Simulation summary

a-InGaZnO<sub>4</sub> containing one V_O, avg. over sites
functional: HISS
remark: a learned potential made the glass; leaves out levels buried in the valence band, so may be too shallow; some of its traps are shallow in r2SCAN, and may ionise in a larger cell
E<sub>KS</sub> − E<sub>CBM</sub> for the filled defect level, q = 0: -1.77 eV

an O vacancy in amorphous In-Ga-Zn oxide (In:Ga:Zn = 2:3:1), mean over sites
functional: HSE06 (relaxed in HSE06)
remark: a learned potential made the glass; probably too shallow; leaves out levels buried in the valence band, so may be too shallow; some of its traps are shallow in r2SCAN, and may ionise in a larger cell
E<sub>KS</sub> − E<sub>CBM</sub> for the filled defect level, q = 0: -1.62 eV

interstitial H in amorphous In-Ga-Zn oxide (In:Ga:Zn = 3:1:1), mean over sites
functional: r²SCAN
remark: a learned potential made the glass; not checked against measurements; leaves out levels buried in the valence band, so may be too shallow; some of its traps are shallow in r2SCAN, and may ionise in a larger cell
filled Kohn-Sham defect level relative to the conduction band minimum (charge -1, as a hydroxyl beside two trapped electrons): -0.19 eV

one H substituting for O in amorphous In-Ga-Zn oxide (In:Ga:Zn = 1:3:6), avg. over sites
functional: HSE06 (relaxed in HSE06)
remark: a learned potential made the glass; not checked against measurements; leaves out levels buried in the valence band, so may be too shallow; some of its traps are shallow in r2SCAN, and may ionise in a larger cell
E<sub>KS</sub> − E<sub>CBM</sub> for the filled defect level, q = -1: -1.14 eV